DFT results

Within PBEsol, a neutral missing Ti atom (13-fold site) in rhombohedral Zr6Ti12O (space group R-3m) (38-atom host supercell) is found to have a density of states within about 0.4 eV of the Fermi level of 1.218 states/eV per atom.
Within r2SCAN+D3(BJ), a freestanding sheet of monoclinic ordered WS1.4Se0.6 (space group Cm) (number of layers: 1) is found to have a hole mass (harmonic mean over directions) of 0.409 m_e.
Within BLYP, a vanadium substitutional on Hf in zircon-type hafnium(IV) silicate (25% V doping) is found to have a net spin moment of the cell of 1 μB and a largest spin moment on one atom of 1.037 μB.
Within r2SCAN+SOC, monoclinic In2Al3P2As3 (space group C2) is found to have a hole mass (harmonic mean over directions) of 0.260 m_e.
Within r²SCAN, a S substitutional on P (next to 3 Pd) in hexagonal La2PtPdP2 (space group P-6m2) (sublattice concentration 1/8) is found to have a substitution energy of -0.30 eV.
A Sc substitutional on Ti (site 4 of 5) in rhombohedral Nb3Ti5C8 (space group R3m) (20% Sc doping) was studied in LDA, where its density of states within about 0.4 eV of the Fermi level equals 0.271 states/eV per atom.
Within r²SCAN, the (010) surface of orthorhombic In2TeMoO8 (space group Cmmm) (film thickness 3.5 Å) is found to have a surface energy of 0.82 J/m2.
Within PBEsol, a neutral Te-on-Mo antisite (site 2 of 2) in WMo2VTe8 (space group P1) (24-atom cell, from the pure elements) (remark: doubtful: it includes the strain energy of another functional's geometry) is found to have a formation energy of 2.59 eV.
An In substitutional on Sc in tetragonal Sc4ZrN4 (space group I4/m) (sublattice concentration 1/16) was studied in r²SCAN, where its density of states within about 0.4 eV of the Fermi level equals 0.345 states/eV per atom.
Within AM05, the (110) surface of tetragonal Ti4TaAl5 (space group P4/mmm) (film thickness 7.9 Å) is found to have a calculated band gap of 0.00 eV.
tetragonal Sc3AgIn2 (space group P4/mmm) was studied in PBEsol, where its bulk modulus equals 79 GPa.
Within r²SCAN, an I substitutional on Te (site 1 of 3) in triclinic Hg6SSe2Te3 (space group P1) (sublattice concentration 1/9) is found to have a lattice constant a of 4.512 Å, a lattice constant b of 8.980 Å, a lattice constant c of 10.04 Å, a mean distance from the doped site to its 4 nearest neighbours of 3.153 Å and a change in volume per atom of 1.343 %.
Within MACE-MPA-0 (machine-learned potential), the (110) surface of cubic MgIr2In (space group Fm-3m) (film thickness 11.1 Å) is found to have a surface energy of 1.56 J/m2.
Within r2SCAN+D3(BJ)-ATM, Sb substituting for S (site 1 of 3) in AgCu2PS4 (space group Pmn21) (1 in 16) is found to have a substitution energy of 2.19 eV.
Within HSE06, a neutral Co vacancy in V6MnCo (space group P4/mmm) (32-atom cell) is found to have a density of states within about 0.4 eV of the Fermi level of 0.810 states/eV per atom.
The (010) surface of orthorhombic Co5PdNi6 (space group Cmmm) (film thickness 5.2 Å) was studied in r²SCAN, where its density of states within about 0.2 eV of the Fermi level equals 0.963 states/eV per atom, its spin polarisation near the Fermi level equals -70.64 % and its largest spin moment on one atom equals 2.172 μB.
Within PBEsol, monoclinic Fr4HgAs2 (space group C2/m) (remark: doubtful: it relaxed to a cell whose proportions differ from the given one's by over 8%) is found to have a volume of 47.5 Å³/atom.
A neutral H interstitial in Pt2NiCuAl2 (space group R3m) (24-atom cell, from the pure elements) was studied in PBEsol, where its formation energy equals -0.06 eV.
monoclinic Ag8In3 (space group C2/m) was studied in LDA, where its density of states within about 0.4 eV of the Fermi level equals 0.276 states/eV per atom.
rhombohedral CaRuPd2Ga4 (space group R-3m) was studied in rev-vdW-DF2, where its density of states within about 0.4 eV of the Fermi level equals 0.412 states/eV per atom.
A neutral Nb-on-Pt antisite in NbCo2Pt (space group P4/mmm) (32-atom cell, from the pure elements) was studied in MACE-MPA-0 (machine-learned potential), where its formation energy equals 1.53 eV.
Within PBEsol+U, the (010) surface of orthorhombic AgCoF4 (space group Cmmm) (film thickness 7.2 Å) (remark: not the ground state) is found to have a surface energy of 0.25 J/m2.
The (10-10) surface of RhZn2Al6 (space group P-62m) (12.3 Å film) was studied in HSE06 (remark: doubtful: it includes the strain energy of another functional's geometry), where its surface energy equals 0.87 J/m2.
tetragonal Zr4CoAg (space group P4/mcc) was studied in PBEsol, where its elastic constant C44 equals 28.48 GPa, its Poisson's ratio (Hill average) equals 0.424, its longitudinal speed of sound in a polycrystal equals 4.324 km/s, its transverse speed of sound in a polycrystal equals 1.575 km/s and its elastic Debye temperature equals 198.9 K.